{"formula": "gas-phase dissociative electron attachment e⁻ + BMe(OMe)2 → B(OMe)2⁻ + CH3", "xc": "ωB97M-V//ωB97X-D3(BJ)", "remark": "not checked against measurements", "0 K thermochemical threshold energy [eV]": 4.05}
{"formula": "vacuum-separated HfO2 (011) slab containing 7 cation planes and constructed from the antipolar orthorhombic structure (space group Pbca)", "case": "indexed on a 10.0 × 5.2 × 5.0 Å cell, bare", "xc": "r2SCAN+rVV10", "remark": "not checked against measurements", "cation Bader charge averaged over cation layer 1 on both sides (layer 1 = outermost) [e]": 2.57, "cation Bader charge averaged over cation layer 2 on both sides (layer 1 = outermost) [e]": 2.64, "cation Bader charge averaged over cation layer 3 on both sides (layer 1 = outermost) [e]": 2.66, "cation Bader charge averaged over cation layer 4 on both sides (layer 1 = outermost) [e]": 2.66}
{"formula": "surface dissociation step Al(CH3)F2* + * → Al(CH3)F* + F* on Al/Ir-terminated IrAl(110)", "xc": "harmonic transition-state theory on RPBE//rev-vdW-DF2", "log10 of the rate constant of the forward reaction in s⁻¹ at 200 °C": 6.5, "log10 of the rate constant of the forward reaction in s⁻¹ at 300 °C": 7.7, "log10 of the rate constant of the forward reaction in s⁻¹ at 400 °C": 8.6, "log10 of the backward rate constant in site⁻¹ s⁻¹ at 300 °C and unit coverages": 12.0, "log10 γ at 300 °C, γ = reaction probability per gas-surface collision": -0.1}
{"formula": "the aqueous reaction CH3C(O)OOH + Ge(OH)2(SiH3)2 → CH3COOH + Ge(OH)2(SiH3)(OSiH3)", "case": "undissociated molecules at 1 mol/L in pure water, no explicit solvent", "xc": "r2SCAN-D4/SMD//B3LYP-D4", "remark": "checked against only a few measurements", "reaction free energy at 25 °C [kJ/mol]": -442.7}
{"formula": "SiC/RhAl(110) interface with a thin melt-quenched SiC layer on CsCl-type RhAl", "case": "layer of 44 atoms per nm², mean of 2 samples, 100 Å² surface cell", "xc": "LAK + Boltzmann transport", "remark": "the same calculation in r2SCAN missed its lab check on pure metals; a learned potential made the layer; a wider cell would probably scatter more", "degree of diffuse electron scattering, 1 - p (0 when purely specular)": 0.628, "⟨Δρ·d⟩ per surface, average over current directions, thick film [μΩ cm nm]": 18.38, "surface-scattering contribution to the resistivity–thickness product per surface, thick-film limit, current along [001] [μΩ cm nm]": 23.22, "surface-scattering contribution to the resistivity–thickness product per surface, thick-film limit, current along [1-10] [μΩ cm nm]": 13.62}
{"formula": "gas-phase reaction Co(MeCp)2 + HF → Co(MeCp)F + MeCpH", "xc": "transition-state theory on CCSD(T)//PBE0-D3(BJ)", "remark": "not checked against measurements; the saddle lies below the separated products; a ground state's spin is unsure; a large T1 diagnostic; the products need a change of spin; the barrier from the reactants' complex may be much higher", "log10 of the pseudo-first-order rate coefficient (s⁻¹) at 200 °C under 100 Pa of the co-reactant": -10.1, "log10 of the pseudo-first-order rate coefficient (s⁻¹) at 300 °C under 100 Pa of the co-reactant": -7.8, "log10 of the pseudo-first-order rate coefficient (s⁻¹) at 400 °C under 100 Pa of the co-reactant": -6.2}
{"formula": "perovskite SrTiO3 supercell of 8 formula units with 1 Ti replaced by Ga and 1 H added interstitially", "case": "lowest arrangement found, stress-free, space group Pm, pseudocubic axes a ≤ b ≤ c", "xc": "r2SCAN+rVV10", "remark": "not checked against measurements; its symmetry isn't settled", "a-axis length [angstrom]": 3.880, "cell parameter along the b axis [angstrom]": 3.917, "lattice parameter c [angstrom]": 3.917, "unit-cell volume per formula unit (V/Z) [Å³]": 59.54, "average bond angle at anions shared by neighboring octahedra [degrees]": 171.6}
{"formula": "Ge (Fd-3m) with As on 3.12% of the Ge sites (1.4×10²¹ cm⁻³)", "case": "periodic array of neutral dopants, at the undoped r2SCAN lattice, no spin-orbit coupling, conduction band edge taken at L", "xc": "r2SCAN meta-GGA", "remark": "not checked against measurements", "Fermi energy measured from the bottom of the conduction band for rigid filling of the undoped host bands with as many electrons [eV]": 0.530, "electronic density of states at EF from the undoped band structure, rigidly filled with the same number of conduction electrons [per eV per cm³]": 7.2e+21}
{"formula": "originally adsorbate-free Si(100) with buckled dimer rows in p(2×2) order, with 3.4 F nm⁻² added by adsorption", "case": "removal of one surface atom as SiF(g), 1.18 nm² cell", "xc": "rev-vdW-DF2//r2SCAN+rVV10", "remark": "not checked against measurements; an upper bound", "energy cost of removal at the easiest site found, with any ligands abstracted from the surface [eV]": 5.58}
{"formula": "a-InGaZnO4 obtained at a quenching rate of 270 K ps⁻¹", "case": "Zn atom (bonded to 5 O; 3.33 Å from the defect) at an O vacancy holding one H (charge -1; as H on metal; the missing O was bonded to 1 In, 1 Ga and 2 Zn; nearest metals Zn at 1.7 Å, Zn at 1.8 Å, Ga at 1.8 Å, In at 2.6 Å and Zn at 3.3 Å)", "xc": "r2SCAN meta-GGA", "remark": "not checked against measurements; a learned potential made the glass; it may ionize in a larger cell; metals trap two of the electrons, and in HSE06 such forms are almost never as stable as charge +1; without the cell's charged background, about 0.2 eV higher per unit of positive charge; with the core hole its sign may differ", "initial-state Zn 1s binding energy relative to the average for zinc in the defect-free film [eV]": -0.46, "initial-state zinc 1s core-electron binding energy minus that of the same atom without the defect [eV]": -0.11}
{"formula": "one Na atom on free-standing graphene with a single C vacancy", "case": "where it lands, in a periodic sheet of 71 atoms", "xc": "r2SCAN+rVV10", "work function of the atom-bearing side [eV]": 3.22}
{"formula": "pseudomorphic Ti film on Os(0001)", "xc": "rev-vdW-DF2", "remark": "the same calculation in r2SCAN+rVV10 missed its lab check on wetting", "differential formation energy per atom of monolayer 1, unstrained bulk metal reference (wetting if negative) [eV]": -0.48, "ΔEf (ML 2) per atom vs. unstrained bulk metal [eV]": 0.02, "ΔEf (ML 3) per atom vs. unstrained bulk metal [eV]": 0.14, "excess surface energy of the monolayer-covered substrate over the bare substrate, bulk-metal reference [J/m²]": -1.19, "cohesive energy per atom of the first monolayer on the substrate, including film–substrate bonding, vs. free atoms (positive = bound) [eV]": 5.87, "E_buried − E_overlayer per film atom, for the first monolayer under the top substrate layer [eV]": -0.24}
{"formula": "otherwise H-covered 4H-SiC(0001)", "case": "reaction NH2* → NH* + H* (decomposition of an adsorbed fragment; the group's H moves to a surface Si atom that is two bonds from its site) at two neighbouring top atoms (Si-NH2 and bare Si), 0.98 nm² cell", "xc": "ωB97M-V//r2SCAN+rVV10 with a CCSD(T) cluster correction", "remark": "not checked against measurements", "energy of reaction [eV]": 1.05}
{"formula": "the gas-phase ion-pair formation e⁻ + GeMeCl2 → GeCl2⁻ + CH3⁺ + e⁻", "xc": "CCSD(T)//ωB97X-D3(BJ)", "remark": "not checked against measurements", "0 K thermochemical threshold energy [eV]": 9.62}
{"formula": "La-doped monoclinic Hf0.5Zr0.5O2 (P21/c) with La on 12.5% of cation sites and charge-compensating vacancies on 3.12% of O sites", "case": "clamped to the polar phase's (001) plane at 0% biaxial strain, in its own lowest orientation, one quasi-random Hf14Zr14La4O62 cell", "xc": "r2SCAN+rVV10", "effective coordination number of La": 6.6, "average bond length of La [angstrom]": 2.394, "effective coordination number of Hf": 6.4, "average bond length of Hf [angstrom]": 2.120, "effective coordination number of Zr": 6.5, "average bond length of Zr [angstrom]": 2.137}
{"formula": "the aqueous equilibrium [Hf(OH)4(H2O)2] + NH3 ⇌ [Hf(NH3)(OH)4(H2O)] + H2O", "xc": "ωB97M-V/SMD//B3LYP-D4 with 12 explicit outer waters", "remark": "not checked against measurements, and ωB97M-V/SMD's mean absolute error on binding constants is 1.8 log units", "log K value for the reaction at 25 °C": 2.1, "standard Gibbs free energy change for the reaction at 25 °C [kJ/mol]": -12.1}